ZrSn2O6 in Cmmm, no. 65 was studied in PBEsol, where its volumetric mass density equals 6.32 g/cm3 and its energy relative to competing phases equals 30 meV atom⁻¹.

Within Boltzmann equation in r2SCAN, TiGe3O8 in Cmmm, no. 65 (temperature: 300) is found to have an isotropic average of the lattice thermal conductivity tensor at 300 K (Boltzmann transport, r2SCAN meta-GGA) of 23.68 W m-1 K-1, a smallest principal value of the lattice thermal conductivity tensor at 300 K calculated with the r²SCAN functional of 20.7 W m-1 K-1, a max-to-min anisotropy ratio of the phonon thermal conductivity at 300 K from r²SCAN BTE calculations of 1.42, a mean relative phonon linewidth at 300 K (BTE, r2SCAN) of 1.42 % and a wave-like tunneling fraction of the lattice thermal conductivity at 300 K from the Boltzmann transport equation with r2SCAN of 2.66 %.

Within r2SCAN, Li3Pd2CuH9 in P-3m1, no. 164 is found to have a heat of formation of -0.23 eV per atom.

LiVO3(0001) in R-3, no. 148 was studied in r2SCAN+rVV10, where its VBM depth below vacuum equals 6.52 eV.

Hf3C2N in P-3m1, no. 164 was studied in the Boltzmann equation for a metal (on r2SCAN's electron-phonon coupling, with PBEsol's spin-orbit correction), where its r2SCAN electron mean free path at 300 K, including any spin-orbit correction equals 13.8 nm, its electron-phonon resistivity ρ_e-ph at T = 300 K equals 13.12 μΩ-cm, its electrical resistivity of a square nanowire 8 nm wide at 300 K (r2SCAN, with any SOC correction) equals 27.1 μΩ-cm, its electron transport relaxation time τ_tr at 300 K (Drude model, r2SCAN, incl. any SOC correction) equals 13.8 fs, its ratio of worst-direction to best-direction resistivity in r2SCAN, after any SOC correction equals 2.07 and its electrical resistivity due to phonon scattering at 300 K in the direction of highest conductivity (r²SCAN plus any spin-orbit coupling correction) equals 10.86 μΩ-cm.

Within r2SCAN, MgZn4InGaO8(01-12) in R3m, no. 160 is found to have a surface energy γ of 1.37 J/m^2.

Within PBEsol, Sc7Ti4N12(21-2) in P-1, no. 2 is found to have a surface energy γ of 1.25 J/m^2.

BaCu2SnSe4 in Ama2, no. 40 was studied in r2SCAN's bands fitted to HSE06's (with spin-orbit coupling), where its HSE06 band gap of the underlying bands, including spin–orbit coupling equals 1.50 eV.